Within r2SCAN, Ga3Nb4Ta (I4/mcm, no. 140) is found to have a density of states at the Fermi energy of 0.57 per eV per atom.

Within r2SCAN, Cu5Pt3 (C2/m, no. 12) is found to have a density of states at the Fermi energy of 0.49 per eV per atom.

Within r2SCAN, Ti2YSr3O9 (P-3m1, no. 164) is found to have a density of states at the Fermi energy of 0.30 per eV per atom.

Within r2SCAN, Ni2EuAs2 (I4/mmm, no. 139) is found to have a density of states at the Fermi energy of 0.59 per eV per atom.

Nb2TaTe6 (Cm, no. 8) was studied in r2SCAN+rVV10, where its density of states at the Fermi energy equals 0.36 per eV per atom.

Within r2SCAN+rVV10, Ga2GeTe4 (I-42m) is found to have a density of states at the Fermi energy of 0.091 per eV per atom.

Within r2SCAN, Zn3Rh (I4/mmm, no. 139) is found to have a density of states at the Fermi energy of 0.31 per eV per atom.

Within r2SCAN, Ni6Y2B (R-3m, no. 166) is found to have a density of states at the Fermi energy of 0.37 per eV per atom.

V (Pm-3n) was studied in r2SCAN, where its density of states at the Fermi energy equals 0.75 per eV per atom.

Zn17HfCa (R3m, no. 160) was studied in r2SCAN, where its density of states at the Fermi energy equals 0.23 per eV per atom.

Within r2SCAN, IrCaSi (P4/nmm, no. 129) is found to have a density of states at the Fermi energy of 0.47 per eV per atom.

Within r2SCAN, TiNbB2 (Amm2) is found to have a density of states at the Fermi energy of 0.40 per eV per atom.

Within r2SCAN, PdYb2Ge6 (Amm2, no. 38) is found to have a density of states at the Fermi energy of 0.63 per eV per atom.

Au2Hf2Mg (P4/mbm, no. 127) was studied in r2SCAN, where its density of states at the Fermi energy equals 0.51 per eV per atom.

Within r2SCAN, Pd3Pt6Ag (P-3m1) is found to have a density of states at the Fermi energy of 1.46 per eV per atom.

Al3Pd2Ba2 (C2/m, no. 12) was studied in r2SCAN, where its density of states at the Fermi energy equals 0.56 per eV per atom.